Simulation summary

Q: What does HSE12s+SOC give for Sr2Ir (I4/mcm)?
A: The calculated electronic band gap is 0.0 eV.

Q: What does DFT (r2SCAN) give for BaCaMg4Sb4 (Cmmm) (remark: doubtful)?
A: The electron band mass is 0.27 m_e.

Task: estimate the hybrid DFT (HSE06) result for V6CSb (R-3).
Answer: calculated electronic band gap 0.0 eV

Q: What does DFT (r2SCAN) give for monoclinic Cu1 In1 O1 (#11) (under an applied pressure of 1.5 GPa)?
A: The a-axis length is 6.147 Å, the lattice constant b is 5.607 Å, the lattice parameter c is 6.298 Å, the theoretical density is 6.504 g/cm³, the average nearest-neighbour interatomic distance is 1.996 Å and the shortest bond length from Cu to its first coordination sphere is 1.830 Å.